Computed values

Task: estimate the r2SCAN + a Boltzmann size-effect model result for 6R-calcium disilicide ((10-11) single crystal, transport along [-12-10], fully diffuse surface scattering (p = 0)) (remark: not checked against measurements; its bulk resistivity comes from a calculation that missed its lab check).
Answer: line resistivity at 295 K (5 nm CD, aspect ratio 1) 78.9 μΩ-cm, line resistivity at 295 K (10 nm CD, aspect ratio 1) 55.1 μΩ-cm and line resistivity at 295 K (20 nm CD, aspect ratio 1) 41.7 μΩ-cm

Task: estimate the LAK on r2SCAN geometries result for an O atom (bonded to 1 In and 2 Ga; 3.27 Å from the defect) at an O vacancy (charge +2; the missing O was bonded to 4 Ga; nearest metals Ga at 2.2 Å, Ga at 2.2 Å, Ga at 2.5 Å, Ga at 2.7 Å and Ga at 3.5 Å) in a-In-Ga-O (cation ratio In:Ga = 1:5) (remark: such values missed their lab check; a learned potential made the glass; the sign means little, as η is near 1).
Answer: ¹⁷O C_Q -3.77 MHz

Q: What does r2SCAN+rVV10 give for a monolayer of SnTe isostructural with SnS (under -2% uniaxial strain along the zigzag direction, armchair lattice constant fixed, relaxed from a polar initial structure) (remark: not checked against measurements)?
A: The lattice parameter in the armchair direction is 4.605 Å, the zigzag-direction cell parameter is 4.411 Å, the geometric thickness (between the outermost planes of atomic centers) is 3.08 Å, the polar displacement of the metal atoms along the armchair direction is 0.194 Å, the 2D in-plane polarisation is 217 pC/m and the effective charge from the dipole moment per metal atom divided by its polar displacement is 7.1 e.

Q: What does detailed balance with unit sticking on rev-vdW-DF2 give for SiBr2Cl2 adsorbed on the Si-terminated (112) surface of tetragonal MoSi2 (remark: this method missed its lab check on binding energies)?
A: The log10 of the thermal desorption rate constant k_des in s⁻¹ at 200 °C is 12.4, the log10 of the thermal desorption rate constant k_des in s⁻¹ at 300 °C is 13.1 and the log10 of the thermal desorption rate constant k_des in s⁻¹ at 400 °C is 13.5.